monoclinic HfO2 (P21/c), Si on Hf's site, charge +1, spin 1/2, about C1 symmetry, nucleus: Hf with 7 O at 2.05 to 2.23 Å, 2.19 Å from the atom with the most spin by r2SCAN on HSE06 geometries (remark: the isotropic part lacks core polarization) → ¹⁷⁷Hf Fermi contact hyperfine interaction -9.59 MHz, b(¹⁷⁷Hf) in A∥ = a + 2b 0.33 MHz